Computed values

reaction Ru(tmm)(CO)3* → Ru(CH2C(CH)CH2)(CO)3* + H* on Ru(0001) precovered with 7.5 NH per nm², 1.59 nm² cell, tmm: trimethylenemethane / RPBE//rev-vdW-DF2 (remark: the reactant is unbound in this method, so this means little) / barrier height from the adsorbed reactant to the transition state 0.50 eV
O loss from MoO(acac)* to give Mo(acac)* and O* on Mo(111), acac: acetylacetonate / RPBE//rev-vdW-DF2 / barrier height from the adsorbed reactant to the transition state 0.60 eV